DFT results

PBEsol ΔSCF on r2SCAN+rVV10 geometries gives an O atom (bonded to C, and to Ti of the surface) of intact adsorbed butanal on hydroxylated anatase TiO2(001), with 4.7 terminal OH per nm² (coverage 0.78 per nm²) (remark: not checked against measurements; the real surface's full reconstruction is left out; at best metastable, as a reacted form is lower; a bond of the surface opens) a core-level O 1s binding-energy shift (relative to O bonded to C in gaseous butanal) of -1.30 eV.
PBE0-D3(BJ) on r2SCAN+rVV10 geometries gives the reaction Hf-O + H2 → Hf-H + H-O of one molecule with one Hf-O bond in Hf2Si2O5N2 in the amorphous state (for one typical 2.17 Å bond joining the target Hf (neighbors: 6 O, 1 N) to the leaving O (neighbors: 1 Si, 2 Hf, angles to this bond 98° and 121°)) (remark: the same calculation in r2SCAN+rVV10 missed its lab check on reaction energies; a learned potential made the glass; other bonds change too; the search is unsure in glasses with a metal; the attacked bond doesn't fully break) a product-state energy with the free molecule plus empty glass as the zero of energy (negative = more stable) of 1.57 eV.
rev-vdW-DF2 gives Hf(CH3NCH2)(N(CH3)2)3 adsorbed on Si-terminated HfSi(210) (axes b < c < a) (remark: this method missed its lab check) a ΔEf [Hf(s), CH4(g), NH3(g), H2(g) reference] of 2.97 eV.
r²SCAN predicts that an O atom (bonded to 2 In and 2 Zn at 1.97 to 2.25 Å) in amorphous oxide of In and Zn in the atomic ratio 1:1 (quenched sample no. 6, free of defects) (remark: such values missed their lab check; a learned potential made the glass) has a C_Q(¹⁷O) of -1.49 MHz and an EFG asymmetry parameter η of 0.41.